{"compound": "Sn2K4Sb2BrCl", "space_group": "R3m", "method": "HSE06+D3", "enthalpy of formation [eV/atom]": -1.06}
{"compound": "potassium silver aluminum oxide K3AgAl4O8", "space_group": "P2_12_12_1", "method": "r2SCAN+rVV10", "enthalpy of formation [eV/atom]": -2.66}
{"compound": "intermetallic Ni2Ga2Al", "space_group": "P-3m1", "method": "DFT-r2SCAN", "enthalpy of formation [eV/atom]": -0.51}
{"compound": "MoNS", "space_group": "R-3m", "method": "r2SCAN+rVV10", "enthalpy of formation [eV/atom]": -0.66}
{"compound": "Ag2Mg2Fe(PO4)3", "space_group": "C2/c", "method": "r2SCAN+U", "enthalpy of formation [eV/atom]": -2.29}
{"compound": "GaPt3Ti3GeSi", "space_group": "Cm", "method": "DFT-r2SCAN", "enthalpy of formation [eV/atom]": -0.94}
{"compound": "Ti2TlKCs4O7", "space_group": "P2_1", "method": "DFT-r2SCAN", "enthalpy of formation [eV/atom]": -2.29}
{"compound": "Sn3Ge4Si", "space_group": "Pmn2_1", "method": "r2SCAN+rVV10", "enthalpy of formation [eV/atom]": 0.05}
{"compound": "bismuth gallium telluride Bi2Ga2Te5", "space_group": "P-3m1", "method": "rev-vdW-DF2", "enthalpy of formation [eV/atom]": -0.25}
{"compound": "chromium zirconium vanadium oxide CrZrV2O6", "space_group": "R3", "method": "DFT-r2SCAN", "enthalpy of formation [eV/atom]": -2.81}
{"compound": "Ta2TeO8", "space_group": "P2_1/c", "method": "DFT-HSE06", "enthalpy of formation [eV/atom]": -2.15}
{"compound": "platinum aluminum oxide Pt5Al2O4", "space_group": "R-3m", "method": "DFT-r2SCAN", "enthalpy of formation [eV/atom]": -1.56}
{"compound": "chalcopyrite BeGeAs2", "method": "DFT-r2SCAN", "enthalpy of formation [eV/atom]": -0.24}
{"compound": "intermetallic Sc2ZrRu3", "space_group": "Cmmm", "method": "DFT-r2SCAN", "enthalpy of formation [eV/atom]": -0.67}
{"compound": "lanthanum tungsten oxide La2W2O9", "space_group": "P-1", "method": "DFT-r2SCAN", "enthalpy of formation [eV/atom]": -3.03, "lab value": "formation enthalpy -3707 kJ/mol"}
{"compound": "intermetallic Ta9Ru7", "space_group": "Pm-3m", "method": "DFT-r2SCAN", "enthalpy of formation [eV/atom]": -0.34}